First-principles data

When [VO2(OH)2]⁻ + H2O2 = [VO(O2)(OH)2]⁻ + H2O (aqueous) (ligand, in any protonation state: peroxide) is calculated with PBE0-D3(BJ)/SMD//B3LYP-D4 with 12 explicit outer waters (remark: not checked against measurements, and ωB97M-V/SMD's mean absolute error on binding constants is 1.8 log units), the log10 of the equilibrium constant at 25 °C is 4.8.
When oxygen-deficient ferroelectric o-phase Hf0.5Zr0.5O2 (Pca2_1), uncompensated, O-site vacancy fraction 3.12% ((111) film at 0% biaxial strain, one quasi-random Hf16Zr16O62 cell) is calculated with r2SCAN+rVV10, the mean Bader charge of Hf is 2.71 e, the mean Bader charge of Zr is 2.55 e and the mean Bader charge of O is -1.36 e.
When Ti_Mo defect in a free-standing 2H-MoSe2 monolayer is calculated with HSE06 (remark: a lower bound, as the guest's own compounds aren't counted; not checked against measurements), the formation energy when neutral (Mo-rich, with Ti from hcp Ti) is -0.30 eV and the formation energy when neutral (Se-rich, with Ti from hcp Ti) is -2.61 eV.
When the aqueous cleavage of the Zr-N bond of Zr(OH)3-NH2 (a cluster model of the oxidised surface of a nitride of Zr) by H3PO4 (3 further explicit waters, etchant at 1 mol/L, a path on which the metal first binds the new group) is calculated with ωB97M-V/SMD//B3LYP-D4 (remark: this method missed its lab check; includes the metal's uptake of water; the metal may hold too few waters), the Gibbs energy of the reactant complex relative to the separated reactants (25 °C) is -124.9 kJ/mol, the Gibbs energy of the first transition state relative to the separated reactants (Zr-O forms, 25 °C) is -89.7 kJ/mol, the Gibbs energy of the first intermediate relative to the separated reactants (with the bond whole and a new group other than water on the metal, 25 °C) is -159.8 kJ/mol, the Gibbs energy of the second transition state relative to the separated reactants (Zr-O forms, 25 °C) is -119.8 kJ/mol, the Gibbs energy of the second intermediate relative to the separated reactants (with the bond whole and a new group other than water on the metal, 25 °C) is -163.0 kJ/mol and the Gibbs energy of the third transition state relative to the separated reactants (Zr-N breaks and H transfer, 25 °C) is -115.7 kJ/mol.
When an aluminum dopant on a cadmium site in zinc-blende cadmium sulphide in F-43m, cubic (in the growth that favours it most, with chemical potentials relative to the elements of -0.84 eV for Al and 0 eV for Cd) is calculated with r2SCAN with HSE06 band edges (remark: not checked against measurements), the formation energy with Fermi level at valence band top (charge +1) is -1.78 eV and the formation energy with Fermi level in mid gap is -0.72 eV.
We ran transition-state theory on optB88-vdW//r2SCAN+rVV10 on H2 adsorbed on a full inhibitor layer of aniline (bound by aniline → C6H6N* + ½ H2; 1.9 per nm²) on clean (0001) facet of Ru (1.57 nm² cell) (remark: r2SCAN+rVV10 missed its lab check on layers' densities and losses) and found that its Arrhenius activation energy of molecular desorption (250 °C) is 0.24 eV, its log10 of the rate constant of molecular desorption in s⁻¹ (150 °C) is 12.2 and its log10 of the rate constant of molecular desorption in s⁻¹ (250 °C) is 12.8.
When one CO molecule on free-standing monolayer h-BN with a triangular nine-atom hole (six B and three N) whose 9 rim atoms each carry one H (at the transition state for passing through) is calculated with r2SCAN+rVV10, the shortest distance from the molecule's C to the sheet's N is 3.09 Å, the O-C bond length in the molecule is 1.138 Å, the widening of the opening (mean in-plane move of the nearest atoms away from the guest) is 0.06 Å, the largest displacement of an atom of the sheet is 0.33 Å, the deformation energy of the sheet is 0.06 eV and the net spin moment is 0.00 μB.
We ran RPBE on Cu (copper) in Fm-3m, cubic (in uniaxial strain normal to (111), lateral lattice held) (remark: past the first instability in r2SCAN) and found that its true tensile stress (at 18% tensile strain) is 18.5 GPa, its true tensile stress (at 21% tensile strain) is 18.9 GPa, its true tensile stress (at 24% tensile strain) is 18.8 GPa and its true tensile stress (at 27% tensile strain) is 18.4 GPa.
We ran LAK + Boltzmann transport with a constant mean free path on fcc lithium metal (r2SCAN structure) (remark: not checked against measurements) and found that its transverse orbital magnetoresistance Δρ/ρ (averaged over three axes, with field times mean free path at 100 T nm) is 0.036 %, its transverse orbital magnetoresistance Δρ/ρ (averaged over three axes, with field times mean free path at 1000 T nm) is 1.1 %, its longitudinal orbital magnetoresistance Δρ/ρ (averaged over three axes, with field times mean free path at 100 T nm) is 0.054 % and its longitudinal orbital magnetoresistance Δρ/ρ (averaged over three axes, with field times mean free path at 1000 T nm) is 1.5 %.
When a Zn atom (bonded to 4 O at 1.94 to 2.08 Å) in low-density amorphous InGaZnO4 (5.24 g/cm³) (defect-free, quenched sample 8) is calculated with HSE06 on r2SCAN geometries (remark: such values missed their lab check; a learned potential made the glass), the quadrupole coupling C_Q of ⁶⁷Zn is 21.3 MHz.
When an In atom (bonded to 6 O at 2.12 to 2.44 Å) in amorphous In-Ga-Zn oxide (In:Ga:Zn = 4:1:1) (defect-free, quenched sample 4) is calculated with r2SCAN (remark: such values missed their lab check, which had only other elements; a learned potential made the glass), the quadrupole coupling C_Q of ¹¹⁵In is 269 MHz and the field-gradient asymmetry η is 0.15.
When interstitial H in amorphous In-Zn-O with an In/Zn atomic ratio of 1/1 (charge -1, as a hydroxyl whose O is bonded to In at 2.08 Å, In at 2.29 Å, In at 2.44 Å, with the next O 2.4 Å from H) is calculated with r2SCAN (remark: a learned potential made the glass; this method's wavenumbers just missed their lab check), the harmonic O-H stretch wavenumber is 3677 cm-1, the O-H bond length is 0.971 Å and the Bader charge of H is 0.61 e.
When an isolated pair of neutral Zn and Ru atoms (lowest electronic state found, positive if the Ru end is positive) is calculated with scalar-relativistic r2SCAN, the dipole moment (1.3 Å apart) is 2.90 D, the dipole moment (1.4 Å apart) is 2.45 D, the dipole moment (1.5 Å apart) is 1.91 D, the dipole moment (1.6 Å apart) is 1.67 D, the dipole moment (1.8 Å apart) is 1.25 D and the dipole moment (2 Å apart) is 0.97 D.
When an isolated neutral Na–Si atom pair (lowest electronic state found, head-on collision, by centre-of-mass energy) is calculated with scalar-relativistic MP2 (remark: not checked against measurements), the distance of closest approach (at 1000 eV) is 0.3534 Å and the distance of closest approach (at 3000 eV) is 0.2173 Å.
When a Cl atom (in Cl2Nb; bonded to Nb; one of 2 alike) of reacted NbCl5 (split into Cl2Nb (on Si) and 3 × Cl (on Si)) on bare Si(100), with buckled dimers (p(2×2)) (coverage 0.85 per nm²) is calculated with r2SCAN on r2SCAN+rVV10 geometries (remark: other products may be lower; less sure, as electrons probably drifted into a level that the hole pulls down), the Bader charge of Cl (with the core hole, counting its charge) is 0.08 e and the adsorbate's gain of Bader electrons with the core hole (which overstates the charge transfer) is 0.53.
When an In atom (bonded to 5 O; 2.62 Å from the defect) at an O vacancy holding two H (charge +2; as one H on metal and a hydroxyl; the missing O was bonded to 1 In, 1 Ga and 2 Zn; nearest metals Zn at 1.8 Å, Zn at 2.0 Å, Ga at 2.2 Å, In at 2.9 Å and Zn at 3.3 Å) in amorphous oxide with a metal composition of In:Ga:Zn = 2:1:2 is calculated with r2SCAN (remark: not checked against measurements; a learned potential made the glass; without the cell's charged background, about 0.2 eV higher per unit of positive charge; with the core hole its sign may differ), the initial-state In 1s binding-energy shift (relative to its element's mean in the defect-free film) is 0.74 eV and the initial-state In 1s binding-energy shift (relative to the same atom without the defect) is 0.53 eV.